First-principles data

Crystal, Symmetry, Functional, Remark, ΔH_mix relative to MnCoSb₄ (P2/m) and MnCoBi₄ (P2/m) [meV per atom]
manganese cobalt bismuth antimonide MnCoBiSb₃, "Pm, No. 6", PBEsol, doubtful: it includes the strain energy of another functional's geometry, 2.895